Simulation summary

DFT (r2SCAN) gives Co4GeAs3 (Pm) an average Bader charge of Co of 0.09 e, an average Bader charge of Ge of 0.17 e and an average Bader charge of As of -0.18 e. r²SCAN+rVV10 gives Cs4PtP2 (R-3m) an average Bader charge of Cs of 0.71 e, an average Bader charge of Pt of -0.78 e and an average Bader charge of P of -1.04 e. r²SCAN+rVV10 predicts that Rb5PuO4 (P-1) has an average Bader charge of Rb of 0.69 e, an average Bader charge of Pu of 2.30 e and an average Bader charge of O of -1.36 e. r²SCAN+rVV10 gives Ce2H2ICl3 (P3m1) an average Bader charge of Ce of 1.93 e, an average Bader charge of H of -0.59 e, an average Bader charge of I of -0.56 e and an average Bader charge of Cl of -0.71 e. DFT (r2SCAN) gives K2BaMo2O8 (R-3m) an average Bader charge of K of 0.88 e, an average Bader charge of Ba of 1.68 e, an average Bader charge of Mo of 2.66 e and an average Bader charge of O of -1.10 e. DFT (r2SCAN) gives Mg3CuZn2 (Cmmm) an average Bader charge of Mg of 1.55 e, an average Bader charge of Cu of -1.72 e and an average Bader charge of Zn of -1.46 e. DFT (r2SCAN) predicts that Sc2MgHfRh4 (R-3m) has an average Bader charge of Sc of 1.58 e, an average Bader charge of Mg of 1.57 e, an average Bader charge of Hf of 1.64 e and an average Bader charge of Rh of -1.59 e. r²SCAN+rVV10 gives C16H12CoN2O6 (P21/c) an average Bader charge of N of -1.28 e, an average Bader charge of H of 0.28 e, an average Bader charge of Co of 1.48 e, an average Bader charge of C of 0.33 e and an average Bader charge of O of -1.26 e. DFT (r2SCAN) predicts that Nb5Ir7 (Pmm2) has an average Bader charge of Nb of 1.29 e and an average Bader charge of Ir of -0.92 e. DFT (r2SCAN) gives ZrCu2Zn (F-43m) an average Bader charge of Zr of 1.47 e, an average Bader charge of Cu of -0.52 e and an average Bader charge of Zn of -0.43 e. DFT (r2SCAN) gives DyRu2Zn20 (Fd-3m) an average Bader charge of Dy of 1.44 e, an average Bader charge of Ru of -0.82 e and an average Bader charge of Zn of 0.01 e. DFT (r2SCAN) gives Li3GaAs2 (Ibam) an average Bader charge of Li of 0.88 e, an average Bader charge of Ga of 0.52 e and an average Bader charge of As of -1.58 e.